First-principles data

Formula & System & Theory & Remark & Result \\
\hline
wet-etch step in which HF in water breaks the Ti-O bond of the TiO₂ cluster model Ti(OH)₂F-OTi(OH)₃ & 3 additional explicit water molecules, 1 M etchant, pathway in which the metal first binds the incoming group & PBE0-D3(BJ)/SMD//B3LYP-D4 & this method missed its lab check; the change with temperature is unreliable; the metal has fewer neighbors than in many solids, so may react far more easily than its film; the metal may hold too few waters; ωB97M-V's barriers on metals are below measured ones; forms with a further bridge, which can be much lower, were left out & log10 of the Eyring rate constant per bond (s⁻¹) at 80 °C and 1 M etchant 5.3 \\
Si–N bond-breaking reaction of the SiCN model cluster Si(CH₂SiH₃)(OH)₂-NHSiH₃ with HF and HCl in water & 3 additional explicit water molecules, 1 M preassociated etchant, associative pathway & PBE0-D3(BJ)/SMD//B3LYP-D4 & this method missed its lab check; the change with temperature is unreliable; ωB97M-V's Si-N barriers are far below those from measured etch rates & log10 of the reaction rate per bond in 1/s from the Eyring equation at 80 °C with the preassociated etchant complex at 1 M 6.9 \\
reaction in which H₂O₂ in water oxidizes the indium–phosphorus bond of the InP model cluster In(OH)₂(H₂O)-PH₂ & 4 extra explicit H2O, [etchant] = 1 M, multistep oxidation pathway & PBE0-D3(BJ)/SMD//B3LYP-D4 & this method missed its lab check; the change with temperature is unreliable; B3LYP-D4 and ωB97M-V disagree, so the saddle may be misplaced; the metal has fewer neighbors than in many solids, so may react far more easily than its film; the metal may hold too few waters; ωB97M-V's barriers on metals are below measured ones & log10 of the Eyring rate constant per bond (s⁻¹) at 80 °C and 1 M etchant -1.6 \\
the aqueous cleavage of the Ga-O bond of Ga(OH)2(H2O)-OSi(OH)3 (a cluster model of a silicate of Ga) by HF & 3 further explicit waters, etchant at 1 mol/L, a path on which the metal first binds the new group & ωB97M-V/C-PCM//B3LYP-D4 & this method missed its lab check; the change with temperature is unreliable; the metal has fewer neighbors than in many solids, so may react far more easily than its film; the metal may hold too few waters; ωB97M-V's barriers on metals are below measured ones; forms with a further bridge, which can be much lower, were left out & log10 of the Eyring rate constant per bond (s⁻¹) at 80 °C and 1 M etchant 7.1 \\
reaction in which H₂O₂ in water oxidizes the silicon–germanium bond of the SiGe model cluster SiH₂(GeH₃)-GeH₃ & oxidation in a single concerted step, etchant 1 M, no additional explicit water & PBE0-D3(BJ)/SMD//B3LYP-D4 & this method missed its lab check; the change with temperature is unreliable; another saddle is lower in this method; ωB97M-V's barriers for Ge and SiGe are far above those from measured etch rates & log10 of the Eyring rate constant per bond (s⁻¹) at 80 °C and 1 M etchant -13.2 \\
GeH(GeH₃)₂-GeH₃ as a germanium cluster model, Ge-Ge bond oxidized by H₂O₂(aq) with HF(aq) & 3 more explicit waters, c(etchant) = 1 mol/L, etchant preassembled, oxidation in one step & r2SCAN-D4/SMD//B3LYP-D4 & this method missed its lab check; the change with temperature is unreliable; B3LYP-D4 and ωB97M-V disagree, so the saddle may be misplaced; ωB97M-V's barriers for Ge and SiGe are far above those from measured etch rates & log10 of the reaction rate per bond in 1/s from the Eyring equation at 80 °C with the preassociated etchant complex at 1 M -2.8 \\
the aqueous cleavage of the Si-C bond of Si(OH)2F-CH2SiH3 (a cluster model of SiC or SiCO) by F⁻ with NH4⁺ & 3 further explicit waters, etchant at 1 mol/L, its parts already together, associative path & r2SCAN-D4/SMD//B3LYP-D4 & this method missed its lab check; the change with temperature is unreliable & log10 of the reaction rate per bond in 1/s from the Eyring equation at 80 °C with the preassociated etchant complex at 1 M -9.4 \\
the aqueous oxidation of the Si-Sn bond of SiH3-SnH3 (a cluster model of SiGeSn) by HO2⁻ & 3 further explicit waters, etchant at 1 mol/L, multistep oxidation & LC-ωPBE-D3(BJ)/SMD//B3LYP-D4 & this method missed its lab check; the change with temperature is unreliable & log10 of the Eyring rate constant per bond (s⁻¹) at 80 °C and 1 M etchant 2.1 \\
Si–N bond cleavage in the silicon nitride cluster model Si(NHSiH₃)₂(NH₂)-NH₂ by F⁻ with NH₄⁺ in aqueous solution & 3 additional explicit water molecules, 1 M preassociated etchant, associative pathway & r2SCAN-D4/SMD//B3LYP-D4 & this method missed its lab check; the change with temperature is unreliable; ωB97M-V's Si-N barriers are far below those from measured etch rates & log10 of the reaction rate per bond in 1/s from the Eyring equation at 80 °C with the preassociated etchant complex at 1 M 5.1 \\
the aqueous cleavage of the Si-Ge bond of SiF3-Ge(GeH3)3 (a cluster model of SiGe) by HF2⁻ & 3 further explicit waters, etchant at 1 mol/L, associative path & LC-ωPBE-D3(BJ)/SMD//B3LYP-D4 & this method missed its lab check; the change with temperature is unreliable; rough, as its top isn't a saddle; ωB97M-V's barriers for Ge and SiGe are far above those from measured etch rates & log10 of the Eyring rate constant per bond (s⁻¹) at 80 °C and 1 M etchant 6.0 \\
hydrolysis of the Si-Si bond in SiH₂(SiH₃)-SiH₃ (a cluster model of silicon) in aqueous solution & model with 6 extra explicit waters, reacting directly in pure water without forming an adduct & PBE0-D3(BJ)/SMD//B3LYP-D4 & this method missed its lab check; the change with temperature is unreliable & log10 of the pseudo-first-order Eyring rate constant per bond in s⁻¹ at 80 °C in pure water -5.4; log10 of the pseudo-first-order Eyring rate constant per bond in s⁻¹ at 160 °C in pure water -3.4 \\
the aqueous cleavage of the Hf-O bond of HfF3-OHf(OH)3 (a cluster model of HfO2) by H3PO4 & 3 further explicit waters, etchant at 1 mol/L, a path on which the metal first binds the new group & PBE0-D3(BJ)/SMD//B3LYP-D4 & this method missed its lab check; the change with temperature is unreliable; the metal has fewer neighbors than in many solids, so may react far more easily than its film; the metal may hold too few waters; ωB97M-V's barriers on metals are below measured ones; forms with a further bridge, which can be much lower, were left out & log10 of the Eyring rate constant per bond (s⁻¹) at 80 °C and 1 M etchant 6.3; log10 of the Eyring rate constant per bond (s⁻¹) at 160 °C and 1 M etchant 7.6 \\
the aqueous cleavage of the Si-H bond of SiH2(SiH3)-H (a cluster model of silicon) by water (helped by NH3) & 3 further explicit waters, etchant at 1 mol/L, associative path & ωB97M-V/C-PCM//B3LYP-D4 & this method missed its lab check; the change with temperature is unreliable & log10 of the Eyring rate constant per bond (s⁻¹) at 80 °C and 1 M etchant -2.2 \\